DFT results

At the vdW-DF-C09 level, SnSi2Ge3 (P3m1) ((11-20) in-plane biaxial strain of -2.4%, no out-of-plane cell relaxation) shows a calculated band gap of 0.00 eV.

According to GW (G0W0@PBE), wurtzite CdSe (P63mc) has a calculated band gap of 1.31 eV. When it is measured, the band gap is 1.74 eV (hexagonal).

According to GGA-PBE, WHfO5 (I4mm) (at a pressure of 8 GPa) has a calculated band gap of 1.71 eV.

According to HSE06@PBE, Cs2Se (Fdd2) has a calculated band gap of 2.69 eV.